DFT results

crystal, space group, method, G [GPa], E [GPa], measured
thorium molybdenum sulfide ThMo6S8, "R-3, rhombohedral", r2SCAN meta-GGA, 59, 150, -
V2B2C, "R-3m, rhombohedral", DFT (PBEsol), 210, 510, -
ordered SnTe0.2S0.8, "Cmc2_1, orthorhombic", r2SCAN meta-GGA, 15, 36, -
Sr3YO4, Pm-3m, r2SCAN meta-GGA, 69, 171, -
Sm-Bi compound SmBi, "Fm-3m, cubic", r2SCAN meta-GGA, 35, 87, -
Al2Ge2O7, "P2/m, monoclinic", r2SCAN meta-GGA, 117, 298, -
titanium gallium boride Ti2GaB2, "P-6m2, hexagonal", r2SCAN meta-GGA, 139, 328, -
strontium tungsten oxide Sr2WO5, "P2_12_12_1, orthorhombic", r2SCAN+U, 51.4, 130, -
cobalt aluminum oxide Co3AlO6, "R3, rhombohedral", r2SCAN meta-GGA, 165, 412, -
Cs4Hg3Zn3Ge2Se12, "C2/c, monoclinic", r2SCAN meta-GGA, 11, 30, -
strontium yttrium telluride SrY2Te3, "P6_3/mmc, hexagonal", r2SCAN meta-GGA, 21, 56, -
yttrium magnesium zirconium sulfide Y2MgZrS6, "P2_1/c, monoclinic", r2SCAN+rVV10, 38, 98, -
CsPt9AgSiSb2, "Amm2, orthorhombic", r2SCAN meta-GGA, 40, 103, -
MoPt2-type CrNi2, Immm, r2SCAN meta-GGA, 104, 262, -
silver titanium oxide Ag2TiO3, "P6_3/mcm, hexagonal", r2SCAN+U, 29, 79, -
palladium gold antimonide PdAu3Sb4, "P-3m1, trigonal", r2SCAN meta-GGA, 20, 55, -
lanthanum silicide La4Si3, "I-43d, cubic", r2SCAN meta-GGA, 31, 77, -
AgAsS2, R-3, r2SCAN+rVV10, 16, 41, -
titanium telluride TiTe3, "P2_1/m, monoclinic", r2SCAN+rVV10, 16, 43, -
LaRh3B2, P6/mmm, r2SCAN meta-GGA, 98, 253, -
vanadium carbide V8C7, "Fm-3m, cubic", r2SCAN meta-GGA, 195, 475, -
magnesium manganese selenide MgMnSe2, "P-4m2, tetragonal", r2SCAN meta-GGA, 16, 45, -
TaN, P-62m, r2SCAN meta-GGA, 199, 497, "Young's modulus 575.65 GPa (ε, 293 K)"
LiTiMoO4, P4122, r2SCAN+U, 57, 146, -